First-principles data

## pristine (110) surface of rutile TiO2, ordered monolayer of the alcohol C4H10O (R-OH → RO* + H*, R = butyl, H* on a surface anion), coverage 3.49 molecules nm⁻², 2 per surface cell
BEEF-vdW on rev-vdW-DF2 geometries results
remark: this kind of calculation missed its lab check; sensitive to the slab's thickness; such changes were mostly too negative; protons moved, so the layer isn't quite the equation's product
change in work function on coating (the step in the vacuum level, with no band bending): -1.57 eV

## pristine (110) surface of rutile GeO2, ordered monolayer of the amine C4H11N (R-NH2 → RNH2*, R = butyl), coverage 2.8 molecules nm⁻², 1 per surface cell
BEEF-vdW on rev-vdW-DF2 geometries results
remark: this kind of calculation missed its lab check; sensitive to the slab's thickness; such changes were mostly too negative
change in work function on coating (the step in the vacuum level, with no band bending): -2.79 eV

## pristine (110) surface of rutile SnO2, ordered monolayer of the phosphonic acid C12H27O3P (R-PO(OH)2 → RPO3H* + H*, R = dodecyl, H* on a surface anion), coverage 3.11 molecules nm⁻², 2 per surface cell
BEEF-vdW on rev-vdW-DF2 geometries results
remark: this kind of calculation missed its lab check; sensitive to the slab's thickness; such changes were mostly too negative; a proton has passed between the heads, so the equation gives their average form
change in work function on coating (the step in the vacuum level, with no band bending): -1.28 eV

## (110) face of bare tantalum, ordered monolayer of the sulfonic acid C4H10O3S (R-SO3H → RSO3* + ½ H2, R = butyl), coverage 3.72 molecules nm⁻², 2 per surface cell
BEEF-vdW on rev-vdW-DF2 geometries results
remark: this kind of calculation missed its lab check; such changes were mostly too negative
change in work function on coating: -3.03 eV

## (111) face of bare platinum, ordered monolayer of the sulfonic acid C6H6O3S (R-SO3H → RSO3* + ½ H2, R = phenyl), coverage 3.75 molecules nm⁻², 1 per surface cell
r²SCAN+rVV10 on rev-vdW-DF2 geometries results
remark: this kind of calculation missed its lab check; such changes were mostly too negative; includes a rearrangement of the surface
change in work function on coating: -2.72 eV

## bare CoSi2(111), ending in a Si-Co-Si trilayer, ordered monolayer of the carboxylic acid C11H5F17O2 (R-COOH → RCOO* + ½ H2, R = 1H,1H,2H,2H-perfluorodecyl), coverage 2.34 molecules nm⁻², 2 per surface cell
r²SCAN+rVV10 on rev-vdW-DF2 geometries results
remark: this kind of calculation missed its lab check; such changes were mostly too negative
change in work function on coating: -1.24 eV

## bare AlN(10-10), ordered monolayer of the sulfonic acid C6H6O3S (R-SO3H → RSO3* + H*, R = phenyl, H* on a surface anion), 4.32 molecules per nm², 2 per cell
optB88-vdW on rev-vdW-DF2 geometries results
remark: this kind of calculation missed its lab check; such changes were mostly too negative
change in work function on coating (the step in the vacuum level, with no band bending): -1.44 eV

## clean NiAl(110) surface, ordered monolayer of the thiol C6HF5S (R-SH → RS* + ½ H2, R = pentafluorophenyl), coverage 3.46 molecules nm⁻², 2 per surface cell
optB88-vdW on rev-vdW-DF2 geometries results
remark: this kind of calculation missed its lab check; such changes were mostly too negative; noisy by about 0.05 eV
change in work function on coating: 0.33 eV

## clean GaN(10-10) surface, ordered monolayer of the alcohol C18H38O (R-OH → RO* + H*, R = octadecyl, H* on a surface anion), coverage 2.43 molecules nm⁻², 2 per surface cell
rev-vdW-DF2 results
remark: this kind of calculation missed its lab check; such changes were mostly too negative
change in work function on coating (the step in the vacuum level, with no band bending): -0.27 eV

## (111) face of bare gold, ordered monolayer of the thiol C6H5F9S (R-SH → RS* + ½ H2, R = 1H,1H,2H,2H-perfluorohexyl), coverage 2.75 molecules nm⁻², 1 per surface cell
r²SCAN+rVV10 on rev-vdW-DF2 geometries results
remark: this kind of calculation missed its lab check; without the metal adatoms that real thiolates bind; such changes were mostly too negative; without the herringbone reconstruction
change in work function on coating: -0.23 eV

## bare α-Al2O3(1-102), ordered monolayer of the amine C10H6F17N (R-NH2 → RNH2*, R = 1H,1H,2H,2H-perfluorodecyl), 3.08 molecules per nm², 3 per cell
rev-vdW-DF2 results
remark: this kind of calculation missed its lab check; such changes were mostly too negative
change in work function on coating (the step in the vacuum level, with no band bending): -1.04 eV

## clean wurtzite ZnO(10-10) slab, ordered monolayer of the amine C10H6F17N (R-NH2 → RNH2*, R = 1H,1H,2H,2H-perfluorodecyl), coverage 2.98 molecules nm⁻², 1 per surface cell
r²SCAN+rVV10 on rev-vdW-DF2 geometries results
remark: this kind of calculation missed its lab check; such changes were mostly too negative
change in work function on coating (the step in the vacuum level, with no band bending): -0.77 eV

## (0001)-oriented alpha-quartz SiO2 substrate with 9.7 geminal surface hydroxyls per nm², ordered monolayer of the silanetriol C7H10O3Si (O-H* + R-Si(OH)3 → O-Si(OH)2R* + H2O, R = benzyl), coverage 3.25 molecules nm⁻², 2 per surface cell
optB88-vdW on rev-vdW-DF2 geometries results
remark: this kind of calculation missed its lab check; such changes were mostly too negative; the silanes aren't cross-linked
change in work function on coating (the step in the vacuum level, with no band bending): -0.63 eV

## (111) face of bare aluminum, ordered monolayer of the carboxylic acid C12H24O3 (R-COOH → RCOO* + ½ H2, R = 11-hydroxyundecyl), coverage 4.84 molecules nm⁻², 1 per surface cell
optB88-vdW on rev-vdW-DF2 geometries results
remark: this kind of calculation missed its lab check; such changes were mostly too negative; noisy by about 0.05 eV; a thicker slab binds a little more weakly; its size may be too small, as electrons may leak into the layer
change in work function on coating: -2.40 eV

## (111) face of bare silver, ordered monolayer of the carboxylic acid C3H6O2 (R-COOH → RCOO* + ½ H2, R = ethyl), coverage 5.56 molecules nm⁻², 2 per surface cell
rev-vdW-DF2 results
remark: this kind of calculation missed its lab check; such changes were mostly too negative
change in work function on coating: -0.27 eV

## clean RuO2(110) surface, ordered monolayer of the phosphonic acid C12H27O3P (R-PO(OH)2 → RPO3H* + H*, R = dodecyl, H* on a surface anion), coverage 2.55 molecules nm⁻², 1 per surface cell
optB88-vdW on rev-vdW-DF2 geometries results
remark: this kind of calculation missed its lab check; r2SCAN+rVV10's magnetism here may be an artefact; such changes were mostly too negative; noisy by about 0.05 eV; without spin, though the layer may be magnetic
change in work function on coating: -0.97 eV